First-principles data

[RPBE] ZrGeO4 in I-4m2, #119: computed direct band gap = 3.084 eV
[GW (G0W0@PBE)] hexagonal La2O3, [1-100]–[11-20] shear strain: +6.75%: computed direct band gap = 5.525 eV; vs expt.: La2O3 (C-form, Ia-3): optical gap 5.6 eV (film, onset of strong absorption, UV absorption edge)
[LDA] ZnSiN2 in P3m1, at 6 GPa: computed direct band gap = 1.406 eV
[PBE0@PBE] Mg2Zn2SeTe3 in Pmm2, #25: computed direct band gap = 2.752 eV
[WC] YScInN3 in P3m1, #156, -0.8% equibiaxial strain in (10-10): computed direct band gap = 1.957 eV
[GW (G0W0@PBEsol)] marcasite FeS2, +1% equibiaxial strain in (001) (remark: doubtful: the step to a band edge, which was taken from another method's bands, may not hold here): computed direct band gap = 1.242 eV
[GW (G0W0@PBE)] HfGeO4 in P-4m2, #115, same cell size and shape as HfZrO4: computed direct band gap = 0.522 eV
[PBE0] ScAlO3 in R3c: computed direct band gap = 7.643 eV